Computed values

Compound; System; Method; Remark; Result
a regular Ge-Ge bond with added O near the interface of GeO2 on Ge(001); 1.1 Å into the Ge from interface 1; HISS; "one site in one model; not checked against measurements"; "ΔE_pass (molecular O2 reference, E_F at Ge midgap, negative if exothermic) -2.56 eV; passivation reaction energy (negative if exothermic) from H2O, releasing H2, Fermi level at mid-gap of Ge 0.20 eV"
a C dangling bond (backed by three Si) with added O near the interface of SiO2 on the polar faces of 4H-SiC; 1.0 Å into the 4H-SiC from interface 2, the C face, (000-1), of 4H-SiC against SiO2; HISS; "one site in one model; the site was built around H, so may be tight; a lower structure may be missing; not checked against measurements"; "ΔE_pass (molecular O2 reference, E_F at 4H-SiC midgap, negative if exothermic) -0.92 eV; passivation reaction energy (negative if exothermic) from H2O, releasing H2 (Fermi level at mid-gap of 4H-SiC) 1.83 eV"